Calculated properties

| compound | system | functional | remark | result |
|---|---|---|---|---|
| bare IrO2(110) | etch step Cl2(g) → 2 Cl (each on 1 Ir) (Cl2 breaking its Cl-Cl bond), 1.20 nm² cell | r2SCAN+rVV10 | the saddle may be that of another motion | Bader atomic charge of the reacting iridium atom in the transition-state structure 1.70 e |
| Ir(111) at a terrace loading of 3.9 F/nm² | etch step *IrF3 + *F → IrF4(g) (the Ir is an adatom, and takes F from the terrace), in-plane supercell area: 1.02 nm2 | r2SCAN+rVV10 | a structure isn't fully relaxed | Bader atomic charge of the reacting iridium atom in the transition-state structure 1.36 e; Bader atomic charge of the reacting fluorine atom in the transition-state structure -0.58 e |